DFT results

Task: estimate the HSEsol result for a sheet of BaBrI (remark: doubtful).
Answer: ionization potential 7.93 eV

Task: estimate the HSE06 result for a 2D sheet of GeSSe (isotropic in-plane strain of +0.8%) (remark: doubtful).
Answer: ionization potential 6.14 eV

Q: What does PBE+D4 give for a 2D sheet of Bi₂InSbSe₆ (remark: doubtful)?
A: The ionization potential is 5.61 eV.

Q: What does LDA give for a sheet of HfSnS4?
A: The ionization potential is 6.63 eV.

Task: estimate the r2SCAN result for a 2D sheet of HfZrSiGeTe₈ (uniaxial ε = -1% along the shortest lattice translation) (remark: doubtful).
Answer: ionization potential 4.90 eV

Q: What does revPBE give for a 2D sheet of Bi₂Te₂Se?
A: The ionization potential is 5.27 eV.

Q: What does HSE06@PBE give for a 2D sheet of GeSe (uniaxial ε = +0.8% along the shortest lattice translation)?
A: The ionization potential is 4.43 eV.

Task: estimate the PBEsol result for a sheet of ScSbSeTe2 (+4% biaxial strain in its plane) (remark: doubtful).
Answer: ionization potential 5.51 eV

Task: estimate the revPBE result for a 2D sheet of Zr₂SnPtS₈.
Answer: ionization potential 6.31 eV

Task: estimate the PBE result for a 2D sheet of MoO₃ (isotropic in-plane strain of -1.6%).
Answer: ionization potential 8.39 eV

Q: What does BLYP give for a sheet of InGaSSe (remark: doubtful)?
A: The ionization potential is 5.79 eV.

Task: estimate the LDA result for a sheet of WSeTe (on the lattice of ZrSeTe) (remark: doubtful).
Answer: ionization potential 5.26 eV

Q: What does LDA+U give for a 2D sheet of CoNiBr₄ (isotropic in-plane strain of +0.75%)?
A: The ionization potential is 7.03 eV.

Q: What does PBE0@PBE give for a sheet of SnPtS3Se (remark: doubtful)?
A: The ionization potential is 7.21 eV.

Q: What does PBE give for a 2D sheet of GeBiSbTe₄?
A: The ionization potential is 5.08 eV.

Task: estimate the PBEsol+D3(BJ) result for a 2D sheet of SnS₂.
Answer: ionization potential 6.65 eV